First-principles data

When an O atom (bonded to 2 In and 1 Zn at 1.89 to 2.09 Å) in InGaZnO4 in a low-density amorphous state at 5.24 g/cm³ (pristine structure from quench run 3) is calculated with r²SCAN (remark: such values missed their lab check; a learned potential made the glass; the sign means little, as η is near 1), the quadrupole coupling C_Q of ¹⁷O is -3.18 MHz and the field-gradient asymmetry η is 0.93.